Computed values

rhombohedral Bi (01-15) on a tetragonal Pb2ZrTiO6 (110) [perovskite (100)] substrate; r²SCAN+rVV10 (remark: this method failed a lab check: work of separation); interfacial work of separation: 0.38 J m-2